the reaction Rh(CH2CHCHCH2)(Cp)* → Rh(cyclo[CCHCHCHCH])(CH2CHCHCH2)* + H* on Rh(100) by rev-vdW-DF2 (remark: this method missed its lab check; an adsorbate's ring lies on the surface, and has nearly left its metal; it probably has a faster way to split) → Ea from the adsorbed reactant 0.47 eV